Simulation summary

According to DFT-HSE06, Se substituting for S (site 1 of 7) in Cd4Zn3S7 [Imm2] (7.14% Se) has a unit-cell parameter a of 4.012 Å, a lattice parameter b of 4.019 Å, a lattice constant c of 40.31 Å, an average bond length at the dopant site (4 nearest neighbors) of 2.543 Å and a relative change in volume per atom of 0.999 %.

According to DFT-PBEsol, the Re$_{Nb}$ defect (7-fold site) in Nb$_5$Se$_4$ [I4/m, no. 87] (substituted fraction x = 1/15) has a density of states N(E) averaged over approximately E$_F$ ± 0.4 eV of 0.573 states/eV per atom.

According to DFT-r2SCAN, the Sn$_{In}$ defect in Mg$_2$La$_3$In [C2/m, no. 12] (substituted fraction x = 1/4) has a density of states N(E) averaged over approximately E$_F$ ± 0.4 eV of 0.879 states/eV per atom.

At the HISS level, the (100) surface of Hf5C4N [C2/m] (14.1 Å film) shows a calculated energy band gap of 0.00 eV.

According to DFT-r2SCAN, the (110) surface of Cs₂RuCl₆ [Fm3̄m] (3.6 Å thick film) has an ionization energy of 5.80 eV.

According to PET-MAD-S 1.6 (machine-learned potential), the (110) surface of Sc4WRu5 [P4/mmm] (4.4 Å film) has a surface formation energy of 2.17 J m-2.

At the DFT (LDA) level, a neutral Al vacancy (12-fold site) in V2Al3 [C2/m] (30-atom cell) shows a density of states N(E) averaged over approximately E$_F$ ± 0.4 eV of 0.681 states/eV per atom.

At the DFT-PBEsol level, CuSe [Cmcm] shows a density of states N(E) averaged over approximately E$_F$ ± 0.4 eV of 0.415 states/eV per atom.